First-principles data

* GdP5 (P21/m): r²SCAN maximum spin moment within an atomic sphere 7.04 Bohr magnetons
* CdTaO3F (P21/m): r²SCAN principal component of the electric field gradient at the fluorine site -5.78 ×10²¹ V/m², fluorine electric field gradient (EFG) asymmetry parameter 0.87
* SrCoIrB2 (I-4m2): r²SCAN average volume of strontium atoms by Bader partitioning 18.4 Å³, average volume of cobalt atoms by Bader partitioning 12.4 Å³, average volume of iridium atoms by Bader partitioning 20.2 Å³, average volume of boron atoms by Bader partitioning 12.2 Å³
* NbMnCd2O6 (C2/m): HSE06 computed energy band gap 2.68 eV